Simulation summary

- CaNbO3 in P-1, triclinic: HSE06 calculated smallest direct band-gap energy Eg,dir 1.89 eV